Computed values

Crystal	Space group	System	Theory	Remark	Result
As7 In8 Sb1	#115	Vac<sub>As</sub><sup>0</sup> (site 1 of 3), supercell size: 32 atoms, reference: pure elements	SG4	doubtful: it includes the strain energy of another functional's geometry	formation energy 2.54 eV
Ag2 Ca1 Mg5 (010)	#71	film 13.0 angstroms in thickness	HSE06	doubtful: it includes the strain energy of another functional's geometry	surface energy 0.74 J/m2
Ba2 Bi1 O6 Sc1	#148	-	MACE-MPA-0 (machine-learned potential)	-	formation energy -2.56 eV/atom
Mn2 Te4 Zn1	#141	Ga<sub>Zn</sub>, 1 out of 4	PBEsol+DMFT	-	largest lasting moment of a d shell in the paramagnet 3.948 μB; largest instantaneous moment of a d shell 4.050 μB
Cd1 Pb1 Se2	#186	Bi<sub>Pb</sub>, 1 out of 8	LAK	-	theoretical widest gap near the Fermi level 1.374 eV; theoretical gap between filled and empty levels 0.000 eV
N18 Nb17 Re1	#160	-	HSE06	-	density of states within about 0.4 eV of the Fermi level 0.100 states/eV per atom
Nb6 Ti2 Zr1 (010)	#12	film 9.2 angstroms in thickness	r2SCAN	-	mean distance to the nearest neighbour 2.698 Å; distance between the film's outermost nuclei 7.431 Å; shortest distance between two atoms 2.590 Å
Co1 Ru4	-	slab cut parallel to the (0001) plane, ~11 Å thick ({111} of the parent cubic lattice)	PBEsol+SOC	-	work function 5.00 eV